DFT results

Al2WO6 in P42/mnm, electrons
functional: r²SCAN with spin–orbit coupling
thermoelectric power (TEP) at 600 K with doping of 1e+18 per cubic centimetre: -610 μV K⁻¹
thermoelectric power (TEP) at 600 K with doping of 1e+19 per cubic centimetre: -412 μV K⁻¹
thermoelectric power (TEP) at 600 K with doping of 1e+20 per cubic centimetre: -222 μV K⁻¹
thermoelectric power (TEP) at 600 K with doping of 1e+21 per cubic centimetre: -77 μV K⁻¹

LaIrGe3 in #107, hole carriers
functional: r²SCAN with spin–orbit coupling
remark: The undoped crystal's own electrons and holes change the coefficient by 10 μV/K or more up to 10²¹ per cm³ at 300 K, up to 10²¹ at 600 K and up to 10²¹ at 900 K, and the second set's often at heavier doping and lower temperature too. Those values hang on the overlap, and on giving electrons and holes the same relaxation time. HSE06 gives these bands no gap
thermoelectric power (TEP) at 600 K with doping of 1e+18 per cubic centimetre: 4 μV K⁻¹
thermoelectric power (TEP) at 600 K with doping of 1e+19 per cubic centimetre: 4 μV K⁻¹
thermoelectric power (TEP) at 600 K with doping of 1e+20 per cubic centimetre: 4 μV K⁻¹
thermoelectric power (TEP) at 600 K with doping of 1e+21 per cubic centimetre: 4 μV K⁻¹

Zn5TeSe4 in R3m, holes
functional: r²SCAN with spin–orbit coupling
remark: The undoped crystal's own electrons and holes change the coefficient by 10 μV/K or more up to 10¹⁸ per cm³ at 900 K, and the second set's often at heavier doping and lower temperature too. Those values hang on the gap, and on giving electrons and holes the same relaxation time. r2SCAN usually makes a gap too narrow. HSE06 gives these bands a gap of 1.17 eV
thermoelectric power (TEP) at 600 K with doping of 1e+18 per cubic centimetre: 457 μV K⁻¹
thermoelectric power (TEP) at 600 K with doping of 1e+19 per cubic centimetre: 260 μV K⁻¹
thermoelectric power (TEP) at 600 K with doping of 1e+20 per cubic centimetre: 81 μV K⁻¹

ordered InSe0.5S0.5 in #160, hole carriers
functional: HSE06 with spin–orbit coupling
thermoelectric power (TEP) at 600 K with doping of 1e+18 per cubic centimetre: 342 μV K⁻¹
thermoelectric power (TEP) at 600 K with doping of 1e+19 per cubic centimetre: 372 μV K⁻¹
thermoelectric power (TEP) at 600 K with doping of 1e+20 per cubic centimetre: 186 μV K⁻¹
thermoelectric power (TEP) at 600 K with doping of 1e+21 per cubic centimetre: 56 μV K⁻¹

NbIrSi in #62, hole carriers
functional: HSE06 with spin–orbit coupling
thermoelectric power (TEP) at 600 K with doping of 1e+18 per cubic centimetre: -4 μV K⁻¹
thermoelectric power (TEP) at 600 K with doping of 1e+19 per cubic centimetre: -4 μV K⁻¹
thermoelectric power (TEP) at 600 K with doping of 1e+20 per cubic centimetre: -3 μV K⁻¹
thermoelectric power (TEP) at 600 K with doping of 1e+21 per cubic centimetre: 2 μV K⁻¹

ordered Ba0.5Sr0.5AgSeF in #99, electron transport
functional: HSE06 with spin–orbit coupling
thermoelectric power (TEP) at 600 K with doping of 1e+18 per cubic centimetre: -436 μV K⁻¹
thermoelectric power (TEP) at 600 K with doping of 1e+19 per cubic centimetre: -243 μV K⁻¹
thermoelectric power (TEP) at 600 K with doping of 1e+20 per cubic centimetre: -89 μV K⁻¹

MgHfN2 in I41/amd, electrons
functional: r²SCAN with spin–orbit coupling
thermoelectric power (TEP) at 600 K with doping of 1e+18 per cubic centimetre: -457 μV K⁻¹
thermoelectric power (TEP) at 600 K with doping of 1e+19 per cubic centimetre: -263 μV K⁻¹
thermoelectric power (TEP) at 600 K with doping of 1e+20 per cubic centimetre: -99 μV K⁻¹

CuZn3InS5 in #1, electron transport
functional: r²SCAN with spin–orbit coupling
thermoelectric power (TEP) at 600 K with doping of 1e+18 per cubic centimetre: -372 μV K⁻¹
thermoelectric power (TEP) at 600 K with doping of 1e+19 per cubic centimetre: -187 μV K⁻¹
thermoelectric power (TEP) at 600 K with doping of 1e+20 per cubic centimetre: -61 μV K⁻¹

AgScSe2 in #164, electron transport
functional: r²SCAN with spin–orbit coupling
remark: The undoped crystal's own electrons and holes change the coefficient by 10 μV/K or more up to 10¹⁸ per cm³ at 900 K, and the second set's often at heavier doping and lower temperature too. Those values hang on the gap, and on giving electrons and holes the same relaxation time. r2SCAN usually makes a gap too narrow. HSE06 gives these bands a gap of 1.38 eV
thermoelectric power (TEP) at 600 K with doping of 1e+18 per cubic centimetre: -656 μV K⁻¹
thermoelectric power (TEP) at 600 K with doping of 1e+19 per cubic centimetre: -459 μV K⁻¹
thermoelectric power (TEP) at 600 K with doping of 1e+20 per cubic centimetre: -268 μV K⁻¹
thermoelectric power (TEP) at 600 K with doping of 1e+21 per cubic centimetre: -116 μV K⁻¹

calcium titanium sulfide (CaTiS3) in #62, electron transport
functional: r²SCAN with spin–orbit coupling
remark: The undoped crystal's own electrons and holes change the coefficient by 10 μV/K or more up to 10¹⁸ per cm³ at 600 K and up to 10¹⁹ at 900 K, and the second set's often at heavier doping and lower temperature too. Those values hang on the gap, and on giving electrons and holes the same relaxation time. r2SCAN usually makes a gap too narrow. HSE06 gives these bands a gap of 1.00 eV
thermoelectric power (TEP) at 600 K with doping of 1e+18 per cubic centimetre: -490 μV K⁻¹
thermoelectric power (TEP) at 600 K with doping of 1e+19 per cubic centimetre: -465 μV K⁻¹
thermoelectric power (TEP) at 600 K with doping of 1e+20 per cubic centimetre: -272 μV K⁻¹
thermoelectric power (TEP) at 600 K with doping of 1e+21 per cubic centimetre: -99 μV K⁻¹

aluminium monotelluride (AlTe) in #194, electron transport
functional: r²SCAN with spin–orbit coupling
remark: The undoped crystal's own electrons and holes change the coefficient by 10 μV/K or more up to 10¹⁸ per cm³ at 900 K, and the second set's often at heavier doping and lower temperature too. Those values hang on the gap, and on giving electrons and holes the same relaxation time. r2SCAN usually makes a gap too narrow. HSE06 gives these bands a gap of 1.38 eV
thermoelectric power (TEP) at 600 K with doping of 1e+18 per cubic centimetre: -640 μV K⁻¹
thermoelectric power (TEP) at 600 K with doping of 1e+19 per cubic centimetre: -442 μV K⁻¹
thermoelectric power (TEP) at 600 K with doping of 1e+20 per cubic centimetre: -249 μV K⁻¹
thermoelectric power (TEP) at 600 K with doping of 1e+21 per cubic centimetre: -82 μV K⁻¹

ordered ZnSe0.8S0.2 in #156, hole carriers
functional: r²SCAN with spin–orbit coupling
thermoelectric power (TEP) at 600 K with doping of 1e+18 per cubic centimetre: 532 μV K⁻¹
thermoelectric power (TEP) at 600 K with doping of 1e+19 per cubic centimetre: 339 μV K⁻¹
thermoelectric power (TEP) at 600 K with doping of 1e+20 per cubic centimetre: 185 μV K⁻¹
thermoelectric power (TEP) at 600 K with doping of 1e+21 per cubic centimetre: 79 μV K⁻¹